## FrPaBr6 (R-3m)
r2SCAN+rVV10 results
distance to the next valence band: 0.00 eV

## Tl2Pb2Te3 (C2/m)
r2SCAN+rVV10 results
distance to the next valence band: 0.34 eV